DFT results

At the r2SCAN level, CsCdBrCl2 in P4/mmm shows an electron effective mass of 0.24 m_e.